Q: What does a mean-field microkinetic model on r²SCAN+rVV10//rev-vdW-DF2 (worse than guessing on published processes) give for thermal ALD growth of Rh on Rh(111) from alternating pulses of [Rh(Me-amd)(CO)2] and Zn(C2H5)2 (doses: 10 Pa for 2 s then 100 Pa for 10 s, with 5 s purges, Me-amd: N,N'-dimethylacetamidinate) (remark: this model missed its lab check; the model has no sink for the precursor's carbon, so any that stays limits growth; the slab's lower magnetic state isn't used; the cycles deposit an excess of the co-reactant's metal, with solid C favoured; the co-reactant alone keeps depositing its own metal; the outcome rests on a by-product's vapour pressure, which is very unsure)?
A: The net GPC (Rh, 200 °C) is 0.00 atoms/nm².